Simulation summary

Compound  System  Method  Remark  Shortest bond length Ni-Al [Å]  Longest bond length Ni-Al [Å]  Shortest bond length Ni-Ni [Å]  Longest bond length Ni-Ni [Å]  Bond length Ni-Cl (to the adsorbate) [Å]
bare NiAl(110)  surface Ni atom (bonded to 6 Al and 4 Ni, and to Cl of the adsorbate; 0.2 Å below the adsorbate-free surface's top heavy atom; one of 2 alike) beside reacted SiMeCl3 (split into CH3Cl2Si (on Ni) and Cl (on Al and Ni)), coverage 1.08 per nm²  r2SCAN+rVV10  other products may be lower  2.38  2.60  2.76  2.88  2.53